compound	symmetry	method	result
PdTeO4	P21/c	r2SCAN shifted to the HSE06 gap	long-wavelength limit of the optical refractive index n∞ 2.80; ε_inf 7.84; refractive index at 589 nm 3.21; birefringence Δn at long wavelengths 0.206; birefringence at 589 nm 1.336; energy at which direct absorption first reaches 1 per micrometre 1.30 eV
Y12Ru6Bi	Im-3	r2SCAN	net magnetization 0.09 Bohr magnetons per atom